Calculated properties

Crystal; Symmetry; Method; Net moment [μB per atom]
In8AlAs9; Cmc21, #36; r2SCAN+rVV10; 0.0
LaYSc2O6; Pmc21, #26; PBE0; 0.0
Cs6PtGa4S10; P-1, #2; DFT-r2SCAN; 0.0
Ba2HfTi4O7N2; I4/mmm, #139; DFT-r2SCAN; 0.0
Zn2SeS; P-4m2, #115; r2SCAN+rVV10; 0.0
KBiO2; C2/c, #15; HSEsol; 0.0
Ag2HfO3; P31m, #157; DFT-r2SCAN; 0.0
ZnRuN2; I-42d, #122; DFT-r2SCAN; 0.0
CsLaTe2; Pmmn, #59; r2SCAN+rVV10; 0.0
Ir6In2PbB3; P-62m, #189; DFT-r2SCAN; 0.0
Cd4TiO2F8; P4/nmm, #129; HSE06+D3; 0.0
Ca5Bi2Mg2TeI6; P3m1, #156; DFT-HSE06; 0.0
Al28SiC20; R3; DFT-r2SCAN; 0.0
famatinite Cu3SbS4; I-42m, #121; r2SCAN+rVV10; 0.0
In16Mo8O47Se; Pm, #6; r2SCANh; 0.0
BeHfTe; P63/mmc, #194; r2SCAN+rVV10; 0.0
IrCu; P-3m1, #164; DFT-r2SCAN; 0.0
MgZnO2; P4/nmm, #129; DFT-r2SCAN; 0.0
Ba2SrTeO6; R-3, #148; r2SCAN+rVV10; 0.0
Mg3CdZn2As4; P42mc, #105; DFT-r2SCAN; 0.0
Cs3Pd4Sn2; P-6, #174; r2SCAN+rVV10; 0.0
Rb2NiAs2; Cmcm, #63; DFT-r2SCAN; 0.0
TlHfO(AsO4); P21/c, #14; DFT-r2SCAN; 0.0
MgP2; P41212, #92; DFT-r2SCAN; 0.0